DFT results

crystal	space group	functional	calculated band gap Eg [eV]
MnCa26O27	Fm-3m	r²SCAN0	5.55
PaNaO3	Pm-3m	DFT-HSE06	4.67